- Sn$_{2}$GeSi$_{11}$ (space group Cm, No. 8), Pb at the Sn position (Pb$_\text{Sn}$) (site 1 of 2), site fraction 1/6: MACE-MPA-0 (machine-learned potential) substitution energy 0.78 eV
- In$_{2}$Mg$_{3}$O$_{6}$ (space group R3m, No. 160), Pb at the In position (Pb$_\text{In}$) (5-fold site), site fraction 1/6: HSE06 theoretical occupied-unoccupied gap 0.000 eV
- Cu$_{4}$PtTi (space group F-43m, No. 216), Ta at the Ti position (Ta$_\text{Ti}$), site fraction 1/4: PET-OMat-S (machine-learned potential) substitution energy 0.43 eV
- NiSiP$_{2}$ (11-20) (space group P3m1, No. 156), 5.2 Å thick film: r2SCAN+rVV10 electron work function 5.01 eV
- Sc2IrCrO8 (space group Cmmm), neutral Cr-on-Sc antisite, 24-atom cell: vdW-DF-cx DOS within ~0.4 eV of E$_{F}$ 0.540 states/eV per atom, degree of spin polarisation around E$_{F}$ 25.63 %, cell spin magnetic moment 3.87 Bohr magnetons, largest local magnetic moment (spin contribution) 1.814 Bohr magnetons
- Al$_{2}$CuTi$_{3}$ (001) (space group P2/m, No. 10), 20.5 Å thick film: r2SCAN DOS within ~0.2 eV of E$_{F}$ 1.038 states/eV per atom
- LuYO$_{3}$ (11-20) (space group R3c, No. 161), 8.5 Å thick film: HSE06 IP 6.52 eV
- ZnLa$_{2}$Ca (110) (space group P4mm, No. 99), 5.2 Å thick film: v2-sregTM electron work function 2.92 eV
- Sn$_{4}$Ga$_{3}$MgSr$_{2}$ (space group C222, No. 21), Sb at the Sn position (Sb$_\text{Sn}$) (site 1 of 3), site fraction 1/12: PBEsol substitution energy 0.10 eV
- Cu3Au-type Ir$_{3}$Ti, Pd at the Ir position (Pd$_\text{Ir}$), site fraction 1/24: AM05 DOS within ~0.4 eV of E$_{F}$ 0.726 states/eV per atom
- FeHfGe (001) (space group P4/nmm, No. 129), 18.7 Å thick film: r2SCAN electron work function 3.50 eV
- GaB$_{4}$As$_{5}$ (100) (space group Imm2, No. 44), 5.2 Å thick film: LAK (remark: doubtful: it includes the strain energy of another functional's geometry) surface energy γ 1.16 J/m^2